Ir3InAl2 in P4/mmm, neutral Ir vacancy (8-fold site), 24-atom cell by r2SCAN+SOC → electronic density of states near the Fermi level (within about 0.4 eV) 0.270 states/eV per atom
HfSe4Ti in P2/m, monoclinic by DFT (LDA) → electronic density of states near the Fermi level (within about 0.4 eV) 0.294 states/eV per atom